Simulation summary

Calculations on monoclinic CoFeY2Ge2C [Cm] with r²SCAN yield an atomic volume of 16 Å^3/atom.